formula, theory, remark, upper limit of log10 k∞ (k∞ in s⁻¹) at 200 °C, upper limit of log10 k∞ (k∞ in s⁻¹) at 300 °C, upper limit of log10 k∞ (k∞ in s⁻¹) at 400 °C
the gas-phase reaction Pt(EtCp)2 → Pt(EtCp) + EtCp, a collision-limit estimate on ωB97M(2)//PBE0-D3(BJ), not checked against measurements, -19.1, -12.0, -6.9